DFT results

| formula | space group | system | functional | remark | result | observed |
|---|---|---|---|---|---|---|
| BaVF6 | R-3m | In substituting for V, 12.5% In | hybrid DFT (HSE06) | - | theoretical widest gap near the Fermi level 1.956 eV; theoretical gap between filled and empty levels 1.489 eV; net spin moment of the cell 6 μB; largest spin moment on one atom 0.830 μB | - |
| β-Si3N4 | P63/m | - | WC | - | theoretical widest gap near the Fermi level 4.222 eV; theoretical gap between filled and empty levels 4.222 eV | Si3N4 (amorphous): band gap = 5.0 eV (approximate value) |
| hexagonal HfPtAl (10-10) | P-62m | 12.3 Å film | vdW-DF2 | doubtful: it includes the strain energy of another functional's geometry | surface energy 1.64 J/m2 | - |
| tetragonal ThNCl (101) | P4/nmm | 10.5 Å film | DFT (r2SCAN) | - | ionization energy 4.88 eV | - |